Calculated properties

compound  space group  method  result
Bi₃RuI₂  C2/m  r2SCAN+rVV10  density ρ 8.42 g cm⁻³; E_coh per atom 3.07 eV per atom; Fermi-level density of states 0.185 per eV per atom
CaGaSiH  P3̄m1  r2SCAN meta-GGA  density ρ 3.37 g cm⁻³; decomposition energy ΔEd (compound minus competing phases) 23 meV per atom; E_coh per atom 3.44 eV per atom
NaBaAs  P63mc  r2SCAN+rVV10  density ρ 4.38 g cm⁻³; decomposition energy ΔEd (compound minus competing phases) 50 meV per atom; E_coh per atom 3.17 eV per atom
FeTiGeO₅  Cc  r2SCAN+U  density ρ 4.37 g cm⁻³; decomposition energy ΔEd (compound minus competing phases) 43 meV per atom
Y2ScH3Te3  P-62m  r2SCAN+rVV10  density ρ 6.10 g cm⁻³; decomposition energy ΔEd (compound minus competing phases) 13 meV per atom; E_coh per atom 4.31 eV per atom
KNa₂Hg₃Sb₃  P6̄2m  HSEsol  density ρ 6.07 g cm⁻³; decomposition energy ΔEd (compound minus competing phases) 79 meV per atom
double perovskite Ba₂FeReO₆  -  r2SCAN meta-GGA  density ρ 7.79 g cm⁻³; E_coh per atom 5.75 eV per atom; Fermi-level density of states 0.29 per eV per atom
ThGe2O6  C2/m  r2SCAN+rVV10  density ρ 7.12 g cm⁻³; decomposition energy ΔEd (compound minus competing phases) 70 meV per atom; E_coh per atom 6.13 eV per atom
RbMgAuSe2  Cmme  r2SCAN meta-GGA  density ρ 5.40 g cm⁻³; decomposition energy ΔEd (compound minus competing phases) -6 meV per atom; E_coh per atom 3.30 eV per atom
YBiO2Cl2  P4mm  r2SCAN+rVV10  density ρ 6.34 g cm⁻³; decomposition energy ΔEd (compound minus competing phases) 6 meV per atom; E_coh per atom 5.02 eV per atom
Li₂SiAs₂  I4̄2d  r2SCAN meta-GGA  density ρ 3.26 g cm⁻³; E_coh per atom 3.25 eV per atom
Ta₅B₃  I4/mcm  DFT (PBE)  density ρ 14.65 g cm⁻³; decomposition energy ΔEd (compound minus competing phases) 113 meV per atom; E_coh per atom 7.95 eV per atom; Fermi-level density of states 0.59 per eV per atom